{"compound": "C₅H₅BO₄", "space_group": "P2₁/c", "method": "r2SCAN+D3(BJ)", "minimum first-shell distance around B [Å]": 1.354, "first-shell B bond distance (max.) [Å]": 1.363}
{"compound": "B₄N₂PSb", "space_group": "Cm", "method": "r2SCAN+rVV10", "minimum first-shell distance around B [Å]": 1.412, "first-shell B bond distance (max.) [Å]": 1.551}
{"compound": "AlBPSb", "space_group": "Pm", "method": "r2SCAN", "minimum first-shell distance around B [Å]": 1.968, "first-shell B bond distance (max.) [Å]": 2.302}